DFT results

formula, symmetry, case, theory, remark, result
Cu2TeBr6, R-3, +2.4% uniaxial strain along [1-100], HSE06+D3, -, frequency of the lowest Γ-point optical mode (negative values denote imaginary frequencies) 39.57 cm⁻¹
CsPbInCl6, "P312, No. 149", uniaxial strain ε = -2.4% along [11-20], MACE-MPA-0 (machine-learned potential), -, frequency of the lowest Γ-point optical mode (negative values denote imaginary frequencies) 26.28 cm⁻¹
Sc2CuAl3, "R-3m, No. 166", -, PBEsol, -, frequency of the lowest Γ-point optical mode (negative values denote imaginary frequencies) 126.0 cm⁻¹; phonon contribution to the basal-plane electrical resistivity at room temperature 19.37 μΩ-cm; 300 K lattice-scattering resistivity along c 14.78 μΩ-cm; electron-phonon mass enhancement parameter λ 0.308; conduction-electron mean free path at room temperature 6.402 nm
Ca2Ag8ZnHg, "P-6m2, No. 187", -, r2SCAN, -, frequency of the lowest Γ-point optical mode (negative values denote imaginary frequencies) 34.10 cm⁻¹
Mg3HgS4, "Cmmm, No. 65", applied [100]–[010] shear of +3.6%, SevenNet-l3i5 (machine-learned potential), -, frequency of the lowest Γ-point optical mode (negative values denote imaginary frequencies) 56.85 cm⁻¹
Ca3Ta2O8, "C2/m, No. 12", -, PBEsol, -, frequency of the lowest Γ-point optical mode (negative values denote imaginary frequencies) 51.49 cm⁻¹; mean electronic dielectric constant ε∞ 3.631; long-wavelength index of refraction (isotropic average) 1.905
LuScTe2BrCl, Pmm2, -3% biaxial strain in the (001) plane, HSE06+D3, -, frequency of the lowest Γ-point optical mode (negative values denote imaginary frequencies) 41.04 cm⁻¹
Sn2As2Te5, "P-3m1, No. 164", -2% biaxial strain parallel to (0001), LDA, "doubtful: differences from other cells or methods may come from unequal k-meshes, smearings or other settings", frequency of the lowest Γ-point optical mode (negative values denote imaginary frequencies) 30.82 cm⁻¹
Al5N4P, "Imm2, No. 44", -, PBEsol, -, frequency of the lowest Γ-point optical mode (negative values denote imaginary frequencies) 147.2 cm⁻¹
Ti3AlC, "Pm-3m, No. 221", -, HSE03, -, frequency of the lowest Γ-point optical mode (negative values denote imaginary frequencies) 221.1 cm⁻¹
Cu2TiAs2, "P-3m1, No. 164", -, r2SCAN, -, frequency of the lowest Γ-point optical mode (negative values denote imaginary frequencies) 96.23 cm⁻¹
Mo3Ni, "Cmmm, No. 65", -, EAM (force field), doubtful: it relaxed to a cell whose proportions differ from the given one's by over 8%, frequency of the lowest Γ-point optical mode (negative values denote imaginary frequencies) 83.08 cm⁻¹